Computed values

Ti6CP2 (C2/m); r2SCAN; formation energy -1.03 eV per atom